alpha-Li3BO3, temperature: 600 K
functional: r²SCAN
cubic forces at classical thermal displacements percent of harmonic: 22
four phonon percent of heat carrying phonons scattering: 14
tunnelling percent of conductivity: 27